Calculated properties

PBEsol predicts that Mn2Rh5Cu (I4/mmm) (at 12 GPa) (remark: not the ground state) has a density of states within about 0.4 eV of the Fermi level of 1.191 states/eV per atom and a largest spin moment on one atom of 2.741 μB.
PBEsol predicts that monoclinic FeCoPd₄Ni₅ (Cm) (+1.5% biaxial strain parallel to (001)) has a density of states within about 0.4 eV of the Fermi level of 1.146 states/eV per atom, a spin polarisation near the Fermi level of -58.13 %, a largest spin moment on one atom of 2.951 μB, an energy relative to the unstrained cell of 5.237 meV/atom and a mean in-plane stress, positive in tension of 4.470 GPa.
r2SCAN+rVV10 gives Rh5RuAl6 (Cmmm) a density of states within about 0.4 eV of the Fermi level of 0.159 states/eV per atom.
PBEsol predicts that rhombohedral Zr₆O₃N (R32) (ordered R32 structure with 50% unlike-atom pairs) has a density of states within about 0.4 eV of the Fermi level of 0.415 states/eV per atom and an energy relative to the R3 order of 4.323 meV/atom.
HSE06+D3(BJ) predicts that rhombohedral Sr₃In₂O₄Te₂ (R-3m) has a density of states within about 0.4 eV of the Fermi level of 0.203 states/eV per atom.
PBEsol gives Co2Sn3 (P-4c2) (+1% biaxial strain in the (001) plane) a density of states within about 0.4 eV of the Fermi level of 0.715 states/eV per atom and a mean in-plane stress, positive in tension of 2.109 GPa.
MS2 gives Mg2Cu3Ge (P63/mmc) a density of states within about 0.4 eV of the Fermi level of 0.227 states/eV per atom.
rev-vdW-DF2 gives trigonal MnNb₂S₄Se₂ (P3m1) (ferromagnetic) a density of states within about 0.4 eV of the Fermi level of 0.695 states/eV per atom, a spin polarisation near the Fermi level of -6.39 % and a largest spin moment on one atom of 2.554 μB.
r2SCAN gives Sr2Ni2SnSi3 (Cm) (+1.5% uniaxial strain along [100]) a density of states within about 0.4 eV of the Fermi level of 0.427 states/eV per atom, an energy relative to the unstrained cell of 1.354 meV/atom and a uniaxial stress, positive in tension of 1.398 GPa.
LDA gives Cu4Pb2SeSTe4 (Cm) a density of states within about 0.4 eV of the Fermi level of 0.557 states/eV per atom.
PBEsol gives pyrite-type iridium oxide a density of states within about 0.4 eV of the Fermi level of 0.611 states/eV per atom.
LDA predicts that rhombohedral CaPd₄O₈ (R-3m) has a density of states within about 0.4 eV of the Fermi level of 0.762 states/eV per atom.
r2SCAN gives Pt4CoRhCu8 (P2/m) a density of states within about 0.4 eV of the Fermi level of 0.478 states/eV per atom, a spin polarisation near the Fermi level of -21.62 % and a largest spin moment on one atom of 2.067 μB.
HSE06 gives orthorhombic Al₃Sb₂As (Cmcm) (-2.4% strain applied along the [001] axis) a density of states within about 0.4 eV of the Fermi level of 0.211 states/eV per atom.
MS-B86bl predicts that Hf3TaS2Te5Se (Pm) (+3% biaxial strain in the (010) plane) has a density of states within about 0.4 eV of the Fermi level of 0.387 states/eV per atom.
r2SCAN+rVV10 gives orthorhombic NiPdIn₂ (Pmm2) ((001) in-plane biaxial strain of +1%, no out-of-plane cell relaxation) a density of states within about 0.4 eV of the Fermi level of 0.399 states/eV per atom, an energy relative to the unstrained cell of 3.114 meV/atom and a mean in-plane stress, positive in tension of 2.943 GPa.
r2SCAN gives tetragonal Pb₉SnBi₂ (P4/mmm) (remark: doubtful: the k-mesh, or the interpolation on it, may be too coarse) a density of states within about 0.4 eV of the Fermi level of 0.468 states/eV per atom.
PBEsol predicts that monoclinic Sn₄Si₇C (Pm) (-2% biaxial strain parallel to (010)) has a density of states within about 0.4 eV of the Fermi level of 0.162 states/eV per atom, an energy relative to the unstrained cell of 8.073 meV/atom and a mean in-plane stress, positive in tension of -2.842 GPa.
r2SCAN gives orthorhombic ordered PtGe₀.₅Sn₀.₅ (Fdd2) a density of states within about 0.4 eV of the Fermi level of 0.379 states/eV per atom, a shear modulus (Hill average) of 44.11 GPa, a Young's modulus (Hill average) of 120.6 GPa, a Poisson's ratio (Hill average) of 0.367, a longitudinal speed of sound in a polycrystal of 4.019 km/s and a transverse speed of sound in a polycrystal of 1.843 km/s.
PBEsol gives hexagonal Ti₆Al₃C₂N (P6₃22) a density of states within about 0.4 eV of the Fermi level of 0.401 states/eV per atom.
PBEsol predicts that Cr2TaNbC4 (Cmmm) has a density of states within about 0.4 eV of the Fermi level of 0.613 states/eV per atom, a spin polarisation near the Fermi level of 40.05 %, a largest spin moment on one atom of 1.711 μB and an energy relative to the P2/m order of 57.99 meV/atom.
HSE06 predicts that hexagonal Zr₃Ru₃Si₂Ge (P-62m) (ordered P-62m structure with 50% unlike-atom pairs) has a density of states within about 0.4 eV of the Fermi level of 0.345 states/eV per atom.
HSE06 predicts that CaAgZnSi2 (F222) (I-4m2 order) has a density of states within about 0.4 eV of the Fermi level of 0.167 states/eV per atom.
HSE12s+SOC gives orthorhombic Ta₂NbW₅ (Fmmm) a density of states within about 0.4 eV of the Fermi level of 0.459 states/eV per atom.